| Crystal | System | Theory | Remark | Change in work function from the unmodified surface [eV] |
|---|---|---|---|---|
| initially clean NiAl(110) after adsorption of 13.0 S atoms per nm² | 0.92 nm² cell | r2SCAN+rVV10 | a rebuilt layer, which a real surface needn't reach; r2SCAN+rVV10's magnetism here may be an artefact; this method missed its lab check on level shifts | 0.60 |